DFT results

Compound	Space group	Theory	K0 [GPa]
GaPd6Zr	No. 38	PET-OMat-S (machine-learned potential)	155